Calculated properties

* Ti₃Nb₂Zn (space group Cmmm, No. 65): WC calculated band gap 0.0 eV
* ordered Mg₀.₂₅Hg₀.₇₅S (space group P-43m, No. 215): MGGAC calculated band gap 1.4 eV